First-principles data

on Rh(211), the step Rh(cyclo-CCHCHCHCH)(CO)2(a) → Rh(CO)2(a) + cyclo-CCHCHCHCH(a) was studied in harmonic transition-state theory on optB88-vdW//rev-vdW-DF2 (remark: the same calculation in rev-vdW-DF2 missed its lab check on barriers; the saddle has no imaginary mode on a rigid slab; the barrier may be too low, as DFT didn't follow the whole path), where its log10(k1/s⁻¹), forward step, T = 200 °C equals 4.5, its log10(k1/s⁻¹), forward step, T = 300 °C equals 5.9, its log10(k1/s⁻¹), forward step, T = 400 °C equals 7.0 and its log10 of the site-normalized backward rate constant in s⁻¹ at unit coverages, 300 °C equals 5.2.
Within harmonic transition-state theory on r²SCAN+rVV10//rev-vdW-DF2, the reaction CH2NH2* → CH2* + NH2* on Si-terminated hexagonal MoSi2(10-11) (remark: the same calculation in rev-vdW-DF2 missed its lab check on barriers; the surface itself rearranges) is found to have a log10(k1/s⁻¹), forward step, T = 200 °C of 1.1, a log10(k1/s⁻¹), forward step, T = 300 °C of 3.4 and a log10(k1/s⁻¹), forward step, T = 400 °C of 5.0.